Simulation summary

the reaction CH3OH* + O* → CH3O* + OH* on Ru(10-11) by rev-vdW-DF2 (remark: not checked against measurements) => reaction energy E_rxn, non-interacting separate adsorbates -0.36 eV
InGaZnO4 (space group P2/m), Mn on Ga's site, with its cations ordered, net spin 2 μB at charge +2 and 3 μB at charge +1 by r²SCAN (remark: one charge would lose its carrier to a band; such values missed their lab check) => effective vibrational energy ħΩ of the charge +2 state along the +2/+1 configuration coordinate 31 meV, relaxation energy in charge state +1, from the equilibrium geometry of charge state +2 1.03 eV, Huang–Rhys factor on the q = +1 potential energy surface, starting from the q = +2 structure 27, effective vibrational energy ħΩ of the charge +1 state along the +2/+1 configuration coordinate 33 meV, emission bandwidth at 0 K for electron capture by a center of charge +2 0.51 eV
tetragonal P4mm PbTiO₃(001) ferroelectric capacitor with Pt(001) electrodes under short-circuit boundary conditions, 17 cation planes thick, ending in TiO2, fcc Pt strained to fit the film, abrupt single-domain model, with Hf in place of all the outermost cations at its top interface, at the top electrode by PBEsol with a finer k-mesh on r²SCAN+rVV10 geometries (remark: the same calculation in r2SCAN+rVV10 missed its lab check; a band edge may be pinned at the Fermi level; includes any change in the interface's bonding) => change in electron barrier height on polarisation reversal (pointing away from the electrode minus towards it) -0.96 eV
α-quartz SiO2 (space group P3221), vacancy of Si, charge -4, atom: Si with 4 O at 1.54 to 1.67 Å, 3.0 Å from the defect by r²SCAN ΔSCF (remark: such values missed their lab check; the frozen core may make Si's shifts 10 to 20% too large) => final-state term of the Si 2p CLS (referenced to the defect-free bulk) -0.07 eV
O vacancy near the amorphous HfO₂/amorphous In₃GaZn₂O₈ interface, z = 5.1 Å into amorphous HfO₂, with z = 0 at interface 1 by TASK (remark: one site in one model; shallow levels aren't counted; the defect moves or rebonds away from this site; a lower structure may be missing) => stable charge state across the a-In₃GaZn₂O₈ band gap 2 e
amorphous porous organosilicate (SiCOH) with a 2:3 molar ratio of methyl groups to silicon (Si₂₇C₁₈O₄₅H₅₄ structural model), reaction Si-O + HBr → Si-Br + H-O of one molecule with one Si-O bond, attack on Si bonded to 3 O and 1 C, cleaving one 1.64 Å bond to O that bridges 2 Si at 128°, site chosen for low TS energy by r²SCAN+rVV10 (remark: the glass is a bond-switching model; rough, as the saddle's unstable mode wasn't resolved) => ΔE_ZPE at the TS (vs. free gas + empty glass) 0.11 eV
carbon-doped oxide (SiCOH) with one CH3 per Si (amorphous Si₂₂C₂₂O₃₃H₆₆ model), reaction Si-O + H2O → Si-OH + H-O of one molecule with one Si-O bond, at one 1.65 Å bond selected for low transition-state and product energies, attacked Si coordinated by 3 O and 1 C, leaving O by 2 Si, Si–O–Si angle 128° by r²SCAN+rVV10 (remark: barely checked against measurements; the glass is a bond-switching model; probably about 0.2 eV too low, to judge by coupled cluster on molecules) => TS energy (relative to the isolated molecule and bare glass) 1.00 eV, activation energy relative to the molecule's lowest-energy state next to the bond 1.44 eV
homogeneous gas reaction TiBr₄ + SiH₂ → Ti(SiH₂Br)Br₃ (bond insertion) by PBE0-D3(BJ)//ωB97X-D3(BJ) (remark: the same calculation in ωB97M-V missed its lab check on transition metals' reaction enthalpies) => ΔH_rxn at 298 K -175.0 kJ mol⁻¹
gas-phase reaction InMe2(vinyl) → InMe2 + vinyl by a collision-limit estimate on ωB97M(2)//PBE0-D3(BJ) (remark: not checked against measurements) => upper-limit estimate of log10(k∞ / s⁻¹) at T = 200 °C -14.9, upper-limit estimate of log10(k∞ / s⁻¹) at T = 300 °C -9.0, upper-limit estimate of log10(k∞ / s⁻¹) at T = 400 °C -4.9
C_Al defect 2.1 Å beneath the Al/Ni-terminated (110) surface of NiAl, off-site relaxation of C by BEEF-vdW on rescaled rev-vdW-DF2 geometries (remark: the same calculation in rev-vdW-DF2 missed its lab check on pure metals; metastable, as a structure with a displaced host atom lies lower) => ΔE_sub for C replacing Al, with μ(C) = E(CH₄, gas) − 2 E(H₂, gas) and μ(Al) = E(solid Al) per atom 4.90 eV
gas-phase dissociative electron attachment e⁻ + B(NMe2) → B⁻ + NMe2 by ωB97M-V//ωB97X-D3(BJ) (remark: not checked against measurements) => 0 K thermochemical limit for the reaction 4.93 eV
amorphous gallium zinc oxide with an atomic Ga:Zn ratio of 1:1, Zn atom (neighbours O at 1.88, 1.96 and 2.08 Å; nearest metal Ga at 2.58 Å; 2.09 Å from the defect) at an O vacancy (charge +1; the missing O was bonded to 2 Ga and 1 Zn; nearest metals Ga at 1.5 Å, Ga at 2.0 Å, Zn at 2.1 Å, Ga at 3.3 Å and Ga at 3.4 Å) by r²SCAN (remark: a learned potential made the glass; this form is never the stable one in HSE06) => atomic s spin population ρs in the PAW sphere 0.048 electrons, spin-up minus spin-down p occupancy of the atom's PAW sphere 0.060 electrons, d-orbital spin population in the atom's PAW sphere 0.020 electrons
intermetallic SrMg₂Pd (space group Cmcm), r²SCAN geometry, a < c < b setting by HSE => average carrier speed at the Fermi level 7.41 ×10⁵ m/s
free-standing HfO₂ slab (parent phase: monoclinic P21/c, orientation: (001), cation layers: 6), H₂O coverage of 3 per 26 Å² on each side by HSE06 on r²SCAN+rVV10 geometries (remark: not checked against measurements; some molecules are loosely bound and turn easily; sensitive to the arrangement of H; the k-mesh can miss a band edge) => Eea relative to the bulk conduction-band edge (mean of both sides) 2.09 eV
the aqueous reaction NH2OH + SiH(SiH3)3 → SiH(ONH2)(SiH3)2 + SiH4, undissociated molecules at 1 mol/L in pure water, no explicit solvent by ωB97M-V/C-PCM//B3LYP-D4 (remark: checked against only a few measurements) => G(products) − G(reactants) at 25 °C -54.7 kJ mol⁻¹
amorphous In-Ga-Zn-O (In:Ga:Zn = 1:4:1), Ga atom (bonded to 4 O; 3.35 Å from the defect) at interstitial H (charge -1; as H on metal; nearest metals Ga at 1.6 Å, Ga at 2.2 Å, Ga at 3.2 Å, Ga at 3.3 Å and In at 3.4 Å) by r²SCAN (remark: not checked against measurements; a learned potential made the glass; usually not the lowest form at this charge; includes a lasting rearrangement of the glass; without the cell's charged background, about 0.2 eV higher per unit of positive charge; with the core hole its sign may differ) => Ga 1s binding energy shift without final-state effects, relative to the Ga average in the defect-free film 0.15 eV, initial-state Ga 1s core-level shift (CLS) from the same atom's binding energy in the pristine structure -0.02 eV
monoclinic ZrO2 (space group P21/c), Fe on Zr's site, charge -1, spin 5/2, about C1 symmetry, nucleus: O with 3 Zr at 2.14 to 2.30 Å and 1 Fe at 2.17 Å, 2.17 Å from the atom with the most spin by HSE => isotropic ¹⁷O hyperfine constant A_iso -8.17 MHz, ¹⁷O anisotropic HFCC A_aniso (A∥ = A_iso + 2A_aniso) -2.08 MHz, ¹⁷O quadrupole coupling constant -1.25 MHz, η 0.61, net spin within the atom's Voronoi cell 0.070 electrons, s contribution to the site's PAW-sphere spin magnetisation 0.005 electrons
V₂AlC (vanadium aluminum carbide) (space group P6₃/mmc), Vac(C) (q = 0) defect, reference state for the removed atom: pure C by PBEsol on rescaled r²SCAN geometries (remark: not checked against measurements) => defect formation enthalpy ΔHf 2.65 eV
bixbyite In2O3 (space group Ia-3), N on O's site by DD-RSH-CAM (remark: this charge state isn't settled) => nearest-neighbor N-O distance (charge state +3) 1.24 Å, N off-site displacement, q = +3 0.93 Å, nearest-neighbor N-O distance (charge state +2) 1.37 Å, N off-site displacement, q = +2 0.79 Å, nearest-neighbor N-In distance (charge state 0) 2.14 Å, N off-site displacement, q = 0 0.20 Å
RhH(PF₃)₄* → RhH(PF₃)₃* + PF₃* on Rh(111) precovered with 5.1 P atoms/nm², lateral cell area: 1.57 nm² by harmonic transition-state theory on rev-vdW-DF2 (remark: this method missed its lab check on clean surfaces' barriers) => log10 k_fwd (s⁻¹) at 200 °C 3.7, log10 k_fwd (s⁻¹) at 300 °C 5.4, log10 k_fwd (s⁻¹) at 400 °C 6.6, log10 of the reaction probability per incident gas molecule at 300 °C -8.2
bare Cu(111), O atom (in O3Ru; bonded to Ru) of the adsorbed product of the step RuO4 → RuO3* + O*, coverage 1.14 per nm² by r²SCAN on r²SCAN+rVV10 geometries (remark: the product may have lower forms) => ground-state QTAIM charge of O -0.60 e, Bader charge of O with the core hole (hole charge included) -0.51 e, Bader electrons gained by the adsorbate upon core-hole creation (overestimates the charge transfer) 0.98
hexagonal GaN, Ag(Ga) defect, defects of charge -2 at 1×10²⁰ cm⁻³, no scattering by free electrons or holes, mean over crystal directions by HSE06 (partly with r²SCAN force constants) + T-matrix and Boltzmann transport (remark: the same calculation in r2SCAN missed its lab check on dopants that give free carriers; the defect's scattering is probably a little low) => phonon thermal conductivity degradation (T = 300 K) 60 %, excess thermal resistivity at 300 K 6.2 m K/kW
perovskite polymorph of LaAlO₃, stress-free, space group Imma, pseudocubic axes a ≤ b ≤ c by r²SCAN+rVV10 (remark: not checked against measurements; its symmetry isn't settled; from finite fields, so perhaps 2-3% low) => high-frequency dielectric constant along a 4.37, ε^∞_bb 4.41, clamped-ion dielectric constant in the c direction 4.42
an adlayer of atomic W on W(110), 1.14 nm² cell by r²SCAN+rVV10//rev-vdW-DF2 (remark: not checked against measurements; a forced packing, past saturation) => integral formation energy per adsorbate at 15.8 nm⁻², W(s) reference 0.64 eV